We ran r²SCAN on a neutral missing silver atom in Ag4Pd5 [I4/mmm, tetragonal] (27-atom cell) and found that its average outward movement of the atoms coordinating the defect site is -0.034 Å and its largest displacement magnitude among host-lattice atoms is 0.065 Å.

We ran PBEsol on a neutral nickel-on-iron antisite (next to 3 Co, 4 Fe, 3 Ni and 2 Pd) in Co2Fe6Ni3Pd [P2/m, monoclinic] (24-atom cell) and found that its average outward movement of the atoms coordinating the defect site is -0.015 Å and its largest displacement magnitude among host-lattice atoms is 0.045 Å.